DFT results

| crystal | symmetry | system | functional | remark | result |
|---|---|---|---|---|---|
| AlBW | Cmcm | - | GGA-PBEsol | not checked against measurements | product ρλ of resistivity and mean free path (constant mean free path, along a) 13.6 ×10⁻¹⁶ Ω m²; product ρλ of resistivity and mean free path (constant mean free path, along b) 50.1 ×10⁻¹⁶ Ω m²; product ρλ of resistivity and mean free path (constant mean free path, along c) 22.9 ×10⁻¹⁶ Ω m²; product ρλ of resistivity and mean free path (constant mean free path, averaged over directions) 21.9 ×10⁻¹⁶ Ω m² |
| As₄Nb₅Pd₄ | I4/m | r2SCAN-relaxed structure | LAK | - | product ρλ of resistivity and mean free path (constant mean free path, along a) 28.6 ×10⁻¹⁶ Ω m²; product ρλ of resistivity and mean free path (constant mean free path, along c) 21.5 ×10⁻¹⁶ Ω m²; product ρλ of resistivity and mean free path (constant mean free path, from the conductivity's mean over directions) 25.8 ×10⁻¹⁶ Ω m² |